[DFT-PBE] GaInP2 (space group P3m1), Cd(In) (site 3 of 3), 1 in 9: substitutional energy = 0.87 eV
[r2SCAN+rVV10] TiNbO4 (space group Cm) (remark: doubtful): electronic DOS in a window of about ±0.4 eV centered on the Fermi energy = 0.374 states/eV per atom
[DFT-HSE06] In4AsP3 (space group P-43m): calculated width of the largest electronic gap close to E_F = 1.106 eV, calculated energy of the lowest unoccupied state relative to the highest occupied state = 1.106 eV
[HSE03] HfSSe, S(Se)^0 in a sheet, under +2.4% of biaxial strain in its plane, 36-atom cell (remark: doubtful): ionization potential = 6.50 eV
[DFT-PBEsol] AlGa3Li4O8 (space group P1): CBM effective mass = 0.42 m₀
[DFT-PBE] InO7ScSi2 (space group C2), Cd(In), 1 in 4: M_tot per cell = 1 Bohr magnetons, highest spin moment of any atom = 0.142 Bohr magnetons
[PET-MAD-S 1.6+D3(BJ) (machine-learned potential)] Cd3S3TeZn (space group R3m): G_Hill = 18.15 GPa, polycrystalline Young's modulus (Hill) = 49.35 GPa, highest zone-center phonon frequency of the computed cell = 283.1 cm-1, Cd3ZnTe4–Cd3ZnS4 mixing energy (P-43m endmembers as reference) = 34.81 meV/atom, ν_H = 0.359, polycrystalline longitudinal sound velocity = 4.031 km/s
[MACE-MPA-0 (machine-learned potential)] CHfNZr (space group R3m), V(Hf)^0, 28-atom cell, from the pure elements: ΔE_f = 5.43 eV
[DFT-PBE] B8CrFe (space group P2/m), (110) slab, 7.4 Å film (remark: doubtful): average nearest-neighbor distance ⟨d_NN⟩ = 1.744 Å, slab thickness between the outermost nuclei = 5.962 Å, minimum interatomic distance = 1.633 Å
[DFT (LDA)] Rb2Bi3 (space group Fmmm), neutral Rb vacancy (8-fold site), 30-atom cell, Bi-rich (remark: doubtful: it includes the strain energy of another functional's geometry): ΔE_f = 1.26 eV
[DFT-PBEsol] HfN2Ta (space group P-6m2), (11-20) slab, 7.5 Å film: electronic DOS in a window of about ±0.2 eV centered on the Fermi energy = 0.556 states/eV per atom
[DFT (LDA)] Hf3O8Zr (space group P2/m), Zr(Hf)^0 (site 1 of 2), 24-atom cell: calculated width of the largest electronic gap close to E_F = 3.765 eV, calculated energy of the lowest unoccupied state relative to the highest occupied state = 3.765 eV